Cu2TaAl [P4/nmm] by r²SCAN → V/N 14 Å³ per atom
BaMg2Sn [P4/nmm, #129] by r²SCAN → V/N 32 Å³ per atom
PbF2 [I4/mmm] by r²SCAN → magnetic moment per atom 0.0 μ_B/atom
(012)-oriented MnPd surface [P21/c, #14] by r²SCAN → γ_surf 1.5 J m⁻²